DFT results

We ran DFT-r2SCAN on Ba6Ru3O12Cl2 [P-3m1, trigonal] and found that its minimum Ru–O interatomic distance is 1.87 Å, its minimum Ba–O interatomic distance is 2.54 Å and its minimum Ba–Cl interatomic distance is 3.14 Å.

When Zr2FeSi2 [Immm, orthorhombic] is calculated with DFT-r2SCAN, the (ρλ)_max (worst transport axis) is 22.2 ×10⁻¹⁶ Ω m².

When C4H18B10N2 [C2/c, monoclinic] is calculated with r²SCAN+rVV10, the number of electrons in occupied 2p states per C atom is 2.7, the mean energy of the filled carbon 2p states measured from the valence band edge is -6.77 eV, the number of electrons in occupied 1s states per H atom is 0.8, the mean energy of the filled hydrogen 1s states measured from the valence band edge is -4.90 eV, the number of electrons in occupied 2p states per B atom is 2.4 and the mean energy of the filled boron 2p states measured from the valence band edge is -4.09 eV.

When MoFe3 [P4/mmm] is calculated with DFT-r2SCAN, the closest Fe–Fe contact distance is 2.48 Å and the minimum Mo–Fe interatomic distance is 2.60 Å.

We ran DFT-r2SCAN on LaIrC2 [Cc] and found that its solar energy absorption of an opaque layer is 58 %, its VLT (10 nm film) is 30 %, its width of the hyperbolic region is 0.00 eV and its interband ε2 averaged over 800–2500 nm is 7.5.

We ran r²SCAN+rVV10 on the 121Sb Mössbauer spectrum of Sb2O2(CO3) [Cm, monoclinic] and found that its antimony isomer shift referenced to InSb is -4.79 mm/s, its Sb Mössbauer quadrupole coupling constant e²qQ is 17.18 mm/s, its main component Vzz of the EFG tensor at Sb is -39.2 ×10²¹ V/m² and its quadrupole asymmetry parameter for antimony is 0.54.

When Rb2LiPuBr6 [P21/c] is calculated with r²SCAN+U, the valence band edge splitting ΔEv between spin channels is 1.01 eV and the CBM offset between the two spin channels is 1.72 eV.

We ran r²SCAN+U on pyroxene SrMnGe2O6 and found that its electron effective mass along [001] is 0.37 m_0, its conduction-band effective mass along the bc-plane normal is 0.41 m_0 and its me* along b is 0.42 m_0.

We ran DFT-r2SCAN on MgIr6Si4 [P-6m2, hexagonal] and found that its minimum Ir–Si interatomic distance is 2.36 Å and its minimum Mg–Si interatomic distance is 3.00 Å.

We ran r²SCAN+rVV10 on Rb2NbBr5Cl [I4mm, tetragonal] and found that its E(VB) − E(VB−1) in the spin channel of the valence-band maximum is 1.51 eV.

When Ba(N3)Br [P21/m] is calculated with DFT-r2SCAN, the hole effective mass along a is 2.7 m_0, the mh* along b is 3.8 m_0 and the effective mass of holes along c* is 16 m_0.

We ran DFT-r2SCAN on Mo3RuBe8 [P3m1, trigonal] and found that its imaginary part of the interband dielectric function at 0.5 eV is 73, its imaginary part of the interband dielectric function at 0.75 eV is 65, its imaginary part of the interband dielectric function at 1 eV is 44, its imaginary part of the interband dielectric function at 1.25 eV is 38, its imaginary part of the interband dielectric function at 1.5 eV is 32 and its imaginary part of the interband dielectric function at 2 eV is 26.

We ran DFT-r2SCAN on MgCoRh2C [P4/mmm] and found that its 11 component of the elastic stiffness tensor in Voigt notation is 401 GPa, its 12 component of the elastic stiffness tensor in Voigt notation is 126 GPa, its 13 component of the elastic stiffness tensor in Voigt notation is 111 GPa, its 33 component of the elastic stiffness tensor in Voigt notation is 301 GPa, its 44 component of the elastic stiffness tensor in Voigt notation is 73.9 GPa and its 66 component of the elastic stiffness tensor in Voigt notation is 104 GPa.

When the 99Ru Mössbauer spectrum of TiRuGe [Ima2, orthorhombic] is calculated with DFT-r2SCAN, the average Mössbauer isomer shift (IS) referenced to ruthenium metal is -0.31 mm/s.

When Na3AcBi2S6 [C2/m, monoclinic] is calculated with r²SCAN+rVV10, the splitting of the top two valence bands is 0.04 eV.

When YCo4Si6 [I-42m] is calculated with DFT-r2SCAN, the reflectance at a wavelength of 450 nm is 48 %, the reflectance at a wavelength of 550 nm is 46 %, the reflectance at a wavelength of 633 nm is 45 % and the reflectance at a wavelength of 650 nm is 44 %.